When SiH(NMe2)3 adsorbed on fluorinated anatase TiO2(101), with 5.2 terminal F and 5.2 bridging F per nm² (undissociated, 0.86 molecules/nm²) is calculated with r2SCAN+rVV10 (remark: the gap nearly closes, so it's sensitive to the cell and method; at best metastable, as a reacted form is lower in r2SCAN+rVV10), the d_min(H_ads···Ti_surf), nonbonded is 3.34 Å, the largest adsorption-induced change in Si-N bond length is 0.028 Å and the largest adsorption-induced change in Si-H bond length is -0.019 Å.